Calculated properties

Task: estimate the PBE0-D3(BJ) result for gaseous SiH3(OMe).
Answer: r$_{min}$(Si–H), centre to ligand 1.479 Å, maximum Si-H distance between the central atom and its ligands 1.489 Å, distance from the central Si to the ligand O atom 1.642 Å, partial charge on the central Si from IAO population analysis 0.91 e and net Bader charge on the Si center 2.86 e